Calculated properties

Calculations on cyclo[CH₂CH₂CH₂CHCH]* → cyclo[CH₂CH₂CHCHCH]* + H* on the Si-terminated HfSi(210) surface (b < c < a setting) with rev-vdW-DF2 (remark: not checked against measurements) yield a reaction energy with each species adsorbed separately of 0.49 eV.
With RPBE//rev-vdW-DF2, we obtain for the reaction Zr(CH3O)(MeCp)2(CH3)* → Zr(CH3O)(MeCp)2* + CH3* on Si-terminated ZrSi2(021) (axes c < a < b) (remark: this method puts whole depositions too far uphill) a reaction energy with each species adsorbed separately of -0.54 eV.